DFT results

orthorhombic SrBF5 in Pmn2_1 by HSE06 hybrid DFT → computed minimum direct band gap 10.10 eV, median ħω of optical transitions 19.93 eV
rhombohedral S, -2.25% (11-20) biaxial strain, out-of-plane dimension fixed by rev-vdW-DF2 → strong-absorption onset (α = 10 μm⁻¹) 2.573 eV, reflectivity at 589 nm 30.06 %, real part of the complex refractive index at 589 nm 3.425, extinction coefficient k at 589 nm 0.087, real part of the complex refractive index at 193 nm 1.738, extinction coefficient k at 193 nm 0.629; vs experimental value: unstrained S (amorphous): refractive index 2.02 (at 589 nm)
MgZrTe2 in P63/mmc by PET-OMat-S (machine-learned potential) → elastic tensor component C44 45.72 GPa, Hill-averaged Poisson ratio 0.240, longitudinal wave speed cL in a polycrystal 4.260 km/s, polycrystalline shear wave velocity 2.490 km/s, θD^el 280.1 K
MnRhCoGe in F-43m, -1% uniaxial strain along [111] by PET-OMat-S (machine-learned potential) → cell volume per atom 13.0 Å^3/atom
rhombohedral Ga5N2PSb2 in R3m by DFT (PBEsol) → cell volume per atom 19.4 Å^3/atom
tetragonal Fe2PtMnNi4 in P4/mmm by HISS → average DOS within approximately ±0.2 eV of the Fermi level 0.317 states/eV per atom, spin polarisation near the Fermi level -50.42 %, max. atomic spin moment ms 3.900 μB
triclinic CsRb3Cd4O2S4 in P1, same cell size and shape as CsRb3Cd4O2Se4 by HSE06 hybrid DFT → computed minimum direct band gap 2.646 eV
orthorhombic HfZr2Ni4Ge4 in Immm by PET-OMat-S (machine-learned potential) → bulk modulus B 150 GPa
tetragonal Ni3Pd in I4/mmm, spin-polarized, FM by DFT (PBEsol) → E_f 0.04 eV per atom
monoclinic UZn2P2O10 in C2/m by DFT (PBEsol) → θD^el 382.3 K
rhombohedral Sc4RhCo2Hg in R-3m, biaxially strained by +2.4% in the (0001) plane by HSE06 hybrid DFT → computed energy band gap 0.00 eV
monoclinic ZnPb2Sn3Te5Se in Cm by HSE06 hybrid DFT → computed energy band gap 0.82 eV